## gaseous TiH, name: titanium monohydride
ωB97X-D3(BJ) results
zero-point vibrational energy: 0.092 eV
harmonic frequency: 1491 cm-1

## gaseous InMe(NMe3)⁺, doublet, cation of: methyl(trimethylamine)indium
ωB97X-D3(BJ) results
zero-point vibrational energy: 4.315 eV